Calculated properties

At the HSE06 hybrid DFT level, Mn substituting for Si in beta-Si3N4 (charge -1, spin 2, about Cs symmetry, nucleus: N with 2 Si at 1.67 Å and 1 Mn at 1.93 Å, 1.93 Å from the atom with the most spin, mean of 2 alike) shows a ¹⁴N Fermi contact hyperfine constant of 2.24 MHz, a ¹⁴N anisotropic hyperfine constant b (A∥ = a + 2b) of 0.78 MHz, a ¹⁴N quadrupole coupling constant e²qQ/h of 1.08 MHz, an asymmetry parameter η of 0.53, a spin-up minus spin-down electron count in the atom's Voronoi cell of 0.076 electrons and a Ns↑ − Ns↓ in the atom's PAW sphere of 0.003 electrons.
At the r2SCAN on HSE06 geometries level, N on C's site next to a vacancy of Si in 4H-SiC [P63mc] (4H polytype, charge -1, spin 1, on the hexagonal site of C and the quasi-cubic site of Si, about Cs symmetry, nucleus: N with 3 Si at 1.76 to 1.77 Å, part of the defect, 3.46 Å from the atom with the most spin) (remark: in a test radical the isotropic part was over 25% off the all-electron value) shows a ¹⁴N Fermi contact hyperfine constant of -0.80 MHz and a ¹⁴N anisotropic hyperfine constant b (A∥ = a + 2b) of -0.02 MHz.